First-principles data

cubic Ba2BiAlO6 [Fm-3m, No. 225]; r²SCAN+rVV10; theoretical bandgap energy: 0.36 eV